Calculated properties

When the reactant complex of the gas-phase protolysis Sc(NH2)2Br + NH3 → Sc(NH2)3 + HBr (singlet) is calculated with ωB97X-D3(BJ), the H–Br separation for the bond created by the reaction is 3.18 Å and the Mayer bond order (MBO) of the H–Br bond created during the reaction is 0.00.
When the reactant complex of the gas-phase protolysis NbBr5 + HN(CH3)2 → Nb(N(CH3)2)Br4 + HBr (singlet) is calculated with ωB97X-D3(BJ), the H–Br separation for the bond created by the reaction is 2.78 Å and the Mayer bond order (MBO) of the H–Br bond created during the reaction is 0.00.
We ran ωB97X-D3(BJ) on the transition state for the gas-phase protolysis reaction SiBr<sub>3</sub>NH<sub>2</sub> + NH<sub>3</sub> → SiBr<sub>2</sub>(NH<sub>2</sub>)<sub>2</sub> + HBr (singlet path) and found that its length of the developing hydrogen–bromine bond is 2.02 Å and its BO_Mayer(H–Br) of the forming bond is 0.32.
When the transition state of the gas-phase protolysis WBr3F2 + HF → WBr2F3 + HBr (doublet path) is calculated with ωB97X-D3(BJ), the length of the developing hydrogen–bromine bond is 1.58 Å and the BO_Mayer(H–Br) of the forming bond is 0.68.